With PBEsol, we obtain for CaF2-type CoSi2 a density of states within about 0.2 eV of the Fermi energy of 0.336 states/eV per atom and a ⟨vF⟩ of 7.626 10⁵ m/s.
Calculations on the orthorhombic CoGeNiSi (010) surface [Pmc21] (5.8 Å slab) with r2SCAN yield a density of states within about 0.2 eV of the Fermi energy of 0.363 states/eV per atom.